orthorhombic SrGa2Se4 (Cccm) | r2SCAN+rVV10 | ΔE(VB1–VB2) 0.00 eV